the gas-phase dissociative electron attachment e⁻ + B2(OH)4 → HOB(OH)B(O)OH + H⁻, parent molecule: tetrahydroxydiboron
functional: PBE0-D3(BJ)//ωB97X-D3(BJ)
remark: not checked against measurements
Eth (thermochemical, 0 K): 3.75 eV

perovskite cell of 8 SrTiO3 units with co-substitution of 6 Sr by La and 6 Ti by Al, one quasi-random cell, stress-free, space group Ama2, pseudocubic axes a ≤ b ≤ c, single domain at 0 K and fixed strain
functional: DFT (PBEsol)
remark: the same calculation in r2SCAN+rVV10 missed its lab check; omits the quantum motion that keeps real SrTiO3 non-polar
Tr(ε_static)/3: 32.4
static dielectric constant along a: 37.1
static permittivity εb: 30.0
total (ionic + electronic) dielectric constant in the c direction: 30.0

intermediate in the aqueous oxidation of the Si-Si bond of Si(OSiH3)(SiH3)(OH)-SiH3 (a cluster model of silicon with oxygen) by HO2⁻, 3 further explicit waters, etchant at 1 mol/L, multistep oxidation; at this point: adduct
functional: B3LYP-D4/C-PCM
length of the Si–Si bond to the leaving group: 2.359 angstrom

dicobalt hexacarbonyl tert-butylacetylene adsorbed on 4H-SiC(0001), with one H on each top Si atom, coverage 0.64 per nm², intact
functional: r2SCAN+rVV10
shortest nonbonded H···H distance between adsorbate and surface: 2.16 angstrom

amorphous In-Ga-Zn oxide (In:Ga:Zn = 1:3:2), O atom (bonded to 1 In and 2 Ga; 2.97 Å from the defect) at an O vacancy holding one H (charge +1; as H on metal; the missing O was bonded to 1 In, 1 Ga and 2 Zn; nearest metals Ga at 1.7 Å, Zn at 2.1 Å, Zn at 2.3 Å, In at 2.8 Å and Ga at 3.5 Å)
functional: LAK on r2SCAN geometries
remark: such values missed their lab check; a learned potential made the glass
electric quadrupole coupling constant C_Q of the O-17 nucleus: 5.15 MHz

amorphous InGaZnO4 with a low mass density of 5.24 g cm⁻³, O atom (bonded to 3 In and 1 Zn; 3.84 Å from the defect) at interstitial H (charge -1; as H on metal; nearest metals In at 1.8 Å, In at 2.9 Å, Zn at 3.3 Å, In at 3.4 Å and Zn at 3.5 Å)
functional: HSE06 on r2SCAN geometries
remark: such values missed their lab check; a learned potential made the glass; usually not the lowest form at this charge
electric quadrupole coupling constant C_Q of the O-17 nucleus: -2.96 MHz

nitrogen vacancy (V_N) in the vicinity of the Si3N4/Si(001) interface, 0.1 Å into the Si from interface 1, at a site bonded to 3 Si
functional: HSE06 hybrid DFT
remark: one site in one model; this method missed its lab check
ε(+1/0) − E_VBM, Si: 0.36 eV
depth of the (+1/0) transition level below the Si conduction band edge: 0.77 eV
(+1/0) charge transition level above the a-Si3N4 VBM: 1.86 eV
E_CBM(a-Si3N4) − ε(+1/0): 2.58 eV
ε(0/-1) − E_VBM, Si: 0.80 eV
depth of the (0/-1) transition level below the Si conduction band edge: 0.32 eV

W(110) (clean surface), tricarbonyl(cycloheptatriene)molybdenum adsorbed, 1.13 nm² cell
functional: optB88-vdW//r2SCAN+rVV10
remark: not checked against measurements; the adsorbed molecule has a nearly broken bond
non-dissociative adsorption energy (negative if bound): -5.32 eV

interstitial hydrogen in amorphous indium gallium zinc oxide (In:Ga:Zn = 1:1:4), 156-atom sample no. 6
functional: HSE06 (relaxed in HSE06) + transition-state theory with r2SCAN prefactors
remark: a learned potential made the glass; the activation energy is too high, to judge by measurements
log D (base 10, D in cm²/s) for the +1 charge state at 100 °C: -17.1
log D (base 10, D in cm²/s) for the +1 charge state at 200 °C: -13.7
log D (base 10, D in cm²/s) for the +1 charge state at 300 °C: -11.4
log D (base 10, D in cm²/s) for the +1 charge state at 400 °C: -9.8

HfO2 (polar orthorhombic Pca2₁) doped with Ca on 6.25% of the cation sublattice and charge-balanced by vacancies on 3.12% of O sites, stress-free, one quasi-random Hf30Ca2O62 cell, single domain, axis 1 the long one and 3 along the polarization as counted from fluorite
functional: r2SCAN+rVV10
piezoelectric tensor component e33 at fixed internal coordinates: 0.53 C m⁻²
internal-strain contribution to the piezoelectric constant e33: -1.72 C m⁻²
clamped-ion elastic modulus C33: 432 GPa

O vacancy near the nitrided SiO2/4H-SiC interface (polar faces), 0.6 Å into the amorphous SiO2 from interface 2, the C face, (000-1), of 4H-SiC against nitrided SiO2, at a site bonded to 1 C + 1 Si
functional: HISS
remark: one site in one model; one charge is only metastable; the same calculation in HSE06 missed its lab check
(0/-1) charge transition level above the VBM of 4H-SiC: 5.51 eV
(0/-2) charge transition level above the VBM of 4H-SiC: 4.84 eV
(-1/-2) charge transition level above the VBM of 4H-SiC: 4.17 eV

β-Si3N4(0001) surface terminated with 6.0 OH nm⁻² and 6.0 NH nm⁻², tricarbonyl(1,3-cyclohexadiene)ruthenium adsorbed, 1.50 nm² cell
functional: r2SCAN+rVV10
remark: the slab has a lower form
adsorption-induced change in cell dipole moment, positive with the positive end outward: 0.38 e Å
ZPE correction to the adsorption energy: 0.02 eV
ΔS_ads (harmonic, 250 °C, 1 bar): -192 J/(mol K)

Na_Ti substitutional defect in amorphous Ti42C17N41, mean over sites
functional: r2SCAN meta-GGA
remark: not checked against measurements; a learned potential made the glass
substitutional formation energy referenced to bulk Na and bulk Ti: 3.68 eV

NH2NH adsorbed on Ru(0001) precovered with 5.9 NH per nm², 1.02 nm² cell
functional: rev-vdW-DF2
minimum adsorbate–surface N–Ru distance: 2.13 angstrom
r(N–H) within the adsorbate: 1.03 angstrom
intra-adsorbate N–N bond length: 1.45 angstrom

LuNi2 Laves phase, r2SCAN structure
functional: r2SCAN meta-GGA
G/A (ballistic) across (001): 0.470 ×10¹⁵ S/m²
G/A (ballistic) across (110): 0.491 ×10¹⁵ S/m²
G/A (ballistic) across (111): 0.500 ×10¹⁵ S/m²

the gas-phase dissociation Zr(MeCp)2(OMe)⁺ → Zr(MeCp)2 + OCH3⁺ (rearranged)
functional: ωB97M-V//ωB97X-D3(BJ)
remark: not checked against measurements
E_diss at 0 K: 6.56 eV

amorphous In-Ga-Zn oxide (In:Ga:Zn = 2:1:1), O atom (bonded to 3 In; 3.15 Å from the defect) at an O vacancy (charge 0; the missing O was bonded to 3 In and 1 Zn; nearest metals Zn at 1.7 Å, In at 1.8 Å, In at 2.2 Å, In at 2.6 Å and Zn at 3.5 Å)
functional: HSE06 on r2SCAN geometries
remark: such values missed their lab check; a learned potential made the glass
electric quadrupole coupling constant C_Q of the O-17 nucleus: 5.59 MHz

free-standing 2H-MoSe2 monolayer with B at the Se site
functional: r2SCAN+rVV10
remark: such values missed their lab check
(+1/0) level relative to the valence band maximum: -0.20 eV
(+1/0) level's depth below the conduction band minimum: 1.77 eV
Fermi-level position of the +1/0 charge-state transition, with the vacuum level as zero: -5.78 eV
(0/-1) level relative to the valence band maximum: 0.64 eV
(0/-1) level's depth below the conduction band minimum: 0.93 eV
Fermi-level position of the 0/-1 charge-state transition, with the vacuum level as zero: -4.94 eV

Si0.5Ge0.5(100)(2×1) with one H per dimer atom, after H-to-F exchange of 3.3 H/nm², 1.23 nm² cell
functional: r2SCAN+rVV10
remark: one random arrangement of the alloy; this method missed its lab check on level shifts
VBM of the upper half of the slab vs. vacuum: -5.71 eV
vacuum-referenced CBM projected on the upper half of the slab: -4.38 eV

XeF2 adsorption complex on clean Ni(111), coverage 1.20 per nm², reacted: split into Xe (unbound) and 2 × F (on Ni), 2 Xe-F bonds opened
functional: vdW-DF2
remark: the same calculation in r2SCAN+rVV10 missed its lab check
reactive adsorption energy E_ads vs. gas-phase adsorbate (more negative = stronger binding): -4.74 eV

zinc-blende GaP (F-43m), Li on Ga's site, in its lowest form at each charge
functional: DD-r2SCAN
remark: not checked against measurements
charge-state -2 relaxation volume, Fermi level pinned to the valence band edge: 0.4 Å^3
relaxation volume (charge state -2, electron reservoir at the CBM): 6.1 Å^3
strain derivative of the defect formation energy, dE_f/dε, for biaxial tension in the (001) plane, q = -2, EF at the VBM: -3 meV/%
strain derivative of the defect formation energy under uniaxial tension along [110], charge state -2, Fermi level at the VBM: -1 meV/%

In-Zn-O in the amorphous phase (In:Zn at. ratio 5:1), O atom (bonded to 4 In; 3.80 Å from the defect) at an O vacancy holding one H (charge +1; as H on metal; the missing O was bonded to 4 In; nearest metals In at 2.2 Å, In at 2.3 Å, In at 2.5 Å, In at 2.7 Å and Zn at 2.9 Å)
functional: LAK on r2SCAN geometries
remark: such values missed their lab check; a learned potential made the glass
electric quadrupole coupling constant C_Q of the O-17 nucleus: -2.06 MHz

cubic SnP
functional: r2SCAN with spin–orbit coupling
remark: not checked against measurements
G/A (ballistic) across (001): 0.727 ×10¹⁵ S/m²
G/A (ballistic) across (110): 0.831 ×10¹⁵ S/m²
G/A (ballistic) across (111): 0.875 ×10¹⁵ S/m²
orientation-averaged ballistic conductance per unit area: 0.817 ×10¹⁵ S/m²

an isolated pair of neutral Lu and Hf atoms, lowest electronic state found, head-on collision, by centre-of-mass energy
functional: scalar-relativistic Hartree-Fock
remark: not checked against measurements
apsis of the collision at 300 eV: 0.971 angstrom
apsis of the collision at 1000 eV: 0.746 angstrom
apsis of the collision at 3000 eV: 0.569 angstrom